Simulation summary

DFT-r2SCAN run on Al1 Cu6 Hf1 (Pmm2) finished: cell volume per atom = 13.0 Å³ per atom